DFT results

Q: What does transition-state theory on HSE06-D3(BJ)//r2SCAN+rVV10 give for RuO4 adsorbed on aminated monoclinic HfO2(001) surface with 3.8 NH2 and 3.8 OH groups per nm² (all in bridging sites) (lateral cell area: 1.06 nm²) (remark: not checked against measurements; includes a rearrangement of the surface; the slab has a lower form)?
A: The Arrhenius Ea for molecular desorption at 250 °C is 0.47 eV, the log10[k_des,mol (s⁻¹)] at 150 °C is 11.6 and the log10[k_des,mol (s⁻¹)] at 250 °C is 12.7.